First-principles data

- α2-Ti₃Al(101̄0) on TaN(112̄0) [P6̄2m]: r2SCAN+rVV10 shortest distance across 2.02 Å
- I4/mcm Nb5Si3(110) on Fm-3m K2Te(111), fit 2: r2SCAN+rVV10 shortest distance across 2.78 Å, interface dipole 3.06 eV
- F-43m GaAs(110) on Pnma Sb2S3(100): r2SCAN+rVV10 with HSE06 band edges valence offset (film less substrate) 1.48 eV, conduction offset (film less substrate) 1.00 eV
- cubic Co₂MnSi(111) on hexagonal Ti₂AlC(0001): r2SCAN+rVV10 work of separation 4.66 J/m², shortest distance across 2.35 Å, contact potential -0.179 eV
- Cr contact to InGaP₂(001): r2SCAN with HSE06 band edges (remark: this method failed a lab check: a barrier's change between two contacts on one III–V crystal; this method failed a lab check: a barrier's change between two nitrides or other such compounds on Si or Ge) electron barrier 0.733 eV, hole barrier 1.00 eV
- Sc₃W–a-SiO₂ interface: r2SCAN with HSE06 band edges (remark: a learned potential made the glass; doubtful) hole barrier 5.97 eV
- I4/mmm In(110) on Fm-3m Rh(111), fit 2: r2SCAN+rVV10 work of separation 3.08 J/m², shortest distance across 2.62 Å, contact potential -1.21 eV
- TlLu₄N₃ (P6₃/mmc): DFT-r2SCAN density 12.10 g/cm³, energy above competing phases -2 meV/atom, cohesive energy 5.86 eV/atom, states at Fermi level 0.19 per eV per atom
- Ca₂(O₂)F₂ (C2/m): r2SCAN+rVV10 shear modulus 46 GPa, Young's modulus 118 GPa
- film of fcc Pb(100) on tetragonal AgLaOS(103), coincidence cell 2: r2SCAN+rVV10 with HSE06 band edges (remark: this method failed a lab check: a barrier's change between two metals on one substrate) electron barrier 1.03 eV, hole barrier 1.37 eV
- I4/mmm MoSi2(101) on P63/mmc MnSb(10-11): r2SCAN+rVV10 work of separation 2.14 J/m², shortest distance across 2.42 Å, contact potential 1.59 eV
- ZrSe₂/WSSe vdW heterojunction: HSE06 with r2SCAN's spin-orbit shift theoretical lower sheet's gap 1.90 eV, theoretical upper sheet's gap 1.08 eV
- film of CrB-type NiB(111) on rock-salt LiF(100): r2SCAN+rVV10 with HSE06 band edges (remark: this method failed a lab check: a barrier's change between two metals on one substrate) electron barrier 7.18 eV, hole barrier 4.67 eV
- Cu(111) coating on rutile-type SiO₂(100): r2SCAN+rVV10 spacing 2.63 Å
- β-In0.25Ga1.75O3/β-In0.5Ga1.5O3 on β-In0.5Ga1.5O3(010): a dielectric-dependent hybrid + spin-orbit coupling electron barrier from the first layer into the second -0.173 eV, theoretical first layer's gap 4.59 eV, theoretical second layer's gap 4.40 eV
- La₃ThAs₄ (Cmmm): r2SCAN+rVV10 work of adhesion to Al(111) by r2SCAN+rVV10 1.17 J/m², wetting ratio with Al(111) by r2SCAN+rVV10 0.532